Q: What does PBEsol on r2SCAN+rVV10 geometries give for a free-standing (110) film of 6 cation layers cut from rutile (P42/mnm) TiO2 (2×1 cell, bare, doped with 2 In for Ti and 1 O vacancy per 38 Å² cell, dopants in the outermost cation layer) (remark: not checked against measurements)?
A: The solution energy (taking up bixbyite In2O3 and giving off rutile TiO2) is 0.845 eV per In and the change on doping in the vacuum-level step (face near the dopants minus far face) is -0.43 eV.